Simulation summary

Compound, Symmetry, System, Theory, Result
PtCuF₄, Immm, -1.5% uniaxial deformation along [100], PBEsol, DOS within ~0.2 eV of E_F 0.536 states/eV per atom; near-E_F spin polarization -63.62 %; largest atomic spin magnetic moment 0.395 Bohr magnetons; energy relative to the unstrained structure 0.581 meV atom⁻¹; stress along the uniaxial loading direction (positive for tension) -1.017 GPa
HfZrCSi, R3m, -, PBEsol, DOS within ~0.2 eV of E_F 0.351 states/eV per atom; average v_F 5.747 10⁵ m/s
Mg₂Co₃Ga, R3̄m, -, HSE06, DOS within ~0.2 eV of E_F 0.201 states/eV per atom; near-E_F spin polarization 32.02 %; largest atomic spin magnetic moment 2.019 Bohr magnetons
Zr2Rh, I4/mmm, -, rSCAN, DOS within ~0.2 eV of E_F 0.741 states/eV per atom; average v_F 3.629 10⁵ m/s